Computed values

* palladous bromide (PdBr2) (C2/c, no. 15), at 600 K: r²SCAN+rVV10 v_median of heat carriers along the axis of smallest κ 0.88 km s⁻¹, median lifetime of heat-carrying phonons along the direction of lowest thermal conductivity 4.8 ps
* CsHfNaO3 (Cmcm, no. 63), at 300 K: r²SCAN median group velocity of heat-carrying phonons along the direction of highest thermal conductivity 2.1 km s⁻¹, median heat-carrier lifetime in the most thermally conductive direction 9.3 ps
* Be2H2PRb (Cmcm, no. 63), at 600 K: r²SCAN median group velocity of heat-carrying phonons along the direction of highest thermal conductivity 4.0 km s⁻¹, median heat-carrier lifetime in the most thermally conductive direction 0.97 ps
* alpha-dizirconium oxide phosphate, at 300 K: r²SCAN v_median of heat carriers along the axis of smallest κ 2.0 km s⁻¹, median lifetime of heat-carrying phonons along the direction of lowest thermal conductivity 12 ps
* NbS4 (C2/c), at 600 K: r²SCAN+rVV10 median group velocity of heat-carrying phonons along the direction of highest thermal conductivity 3.3 km s⁻¹, median heat-carrier lifetime in the most thermally conductive direction 4.6 ps
* Na2PtSe2 (Cmc21, no. 36), at 300 K: r²SCAN median group velocity of heat-carrying phonons along the direction of highest thermal conductivity 2.4 km s⁻¹, median heat-carrier lifetime in the most thermally conductive direction 4.2 ps
* W3MoSe6S2 (P3m1), at 300 K: r²SCAN+rVV10 v_median of heat carriers along the axis of smallest κ 1.3 km s⁻¹, median lifetime of heat-carrying phonons along the direction of lowest thermal conductivity 210 ps
* AgFeO4 (P-1), at 300 K: r²SCAN+U v_median of heat carriers along the axis of smallest κ 1.6 km s⁻¹, median lifetime of heat-carrying phonons along the direction of lowest thermal conductivity 9.9 ps
* manganese thiophosphate (MnPS3) (R-3, no. 148), at 300 K: r²SCAN+rVV10 median group velocity of heat-carrying phonons along the direction of highest thermal conductivity 2.9 km s⁻¹, median heat-carrier lifetime in the most thermally conductive direction 11 ps
* Ag2F8NiRh (P2/m, no. 10), at 300 K: r²SCAN+U v_median of heat carriers along the axis of smallest κ 2.1 km s⁻¹, median lifetime of heat-carrying phonons along the direction of lowest thermal conductivity 3.0 ps
* FORh (Pmmn, no. 59), at 300 K: r²SCAN+rVV10 v_median of heat carriers along the axis of smallest κ 1.4 km s⁻¹, median lifetime of heat-carrying phonons along the direction of lowest thermal conductivity 25 ps
* CdCl2OPb (P21/c, no. 14), at 300 K: r²SCAN v_median of heat carriers along the axis of smallest κ 0.93 km s⁻¹, median lifetime of heat-carrying phonons along the direction of lowest thermal conductivity 16 ps
* knebelite (FeMnO4Si), at 300 K: r²SCAN+U median group velocity of heat-carrying phonons along the direction of highest thermal conductivity 2.4 km s⁻¹, median heat-carrier lifetime in the most thermally conductive direction 2.7 ps
* Se2TeY2 (Immm, no. 71), at 300 K: r²SCAN+rVV10 median group velocity of heat-carrying phonons along the direction of highest thermal conductivity 2.2 km s⁻¹, median heat-carrier lifetime in the most thermally conductive direction 5.3 ps
* FeRbS2 (C2/c, no. 15), at 300 K: r²SCAN+rVV10 v_median of heat carriers along the axis of smallest κ 1.4 km s⁻¹, median lifetime of heat-carrying phonons along the direction of lowest thermal conductivity 6.5 ps
* InSeTe2 (P21/m, no. 11), at 300 K: r²SCAN+rVV10 v_median of heat carriers along the axis of smallest κ 0.86 km s⁻¹, median lifetime of heat-carrying phonons along the direction of lowest thermal conductivity 17 ps